Calculated properties

Q: What does SevenNet-l3i5 (machine-learned potential) give for CrPtPdNi [P2/m] (+1.6% biaxial strain in the (010) plane, other dimensions held)?
A: The E(ε) − E(0) is 9.760 meV per atom and the half-trace of the in-plane stress tensor (compression negative) is 6.958 GPa.

Q: What does r²SCAN give for ZnGaAsS [R3m] ((0001) in-plane biaxial strain of -1.6%)?
A: The E(ε) − E(0) is 5.866 meV per atom and the half-trace of the in-plane stress tensor (compression negative) is -2.831 GPa.

Task: estimate the MACE-MPA-0 (machine-learned potential) result for W2Co3Ni3 [R32] ((0001) in-plane biaxial strain of +2.25%).
Answer: E(ε) − E(0) 14.12 meV per atom and half-trace of the in-plane stress tensor (compression negative) 8.383 GPa

Task: estimate the PET-OMAD-S (machine-learned potential) result for MgCo2BiO6 [R3] (biaxially strained by -3% in the (0001) plane, cell otherwise fixed).
Answer: E(ε) − E(0) 29.56 meV per atom and half-trace of the in-plane stress tensor (compression negative) -16.92 GPa